When MnPt5Sb (P4/mmm) is calculated with r2SCAN, the magnitude of ms(Mn) with SOC is 4.14 μ_B and the net μ_spin (SOC) is 4.56 μB per formula unit.
We ran r2SCAN on Ag4AuSb (Pm, no. 6) and found that its plasma energy is 5.87 eV, its Fermi velocity vF (rms) is 9.74 ×10⁵ m/s, its bulk resistivity × electron mean free path is 14.7 ×10⁻¹⁶ Ω m², its min. plasma freq. is 5.28 eV, its ħω_p (max) is 6.60 eV and its best-axis ρλ is 12.0 ×10⁻¹⁶ Ω m².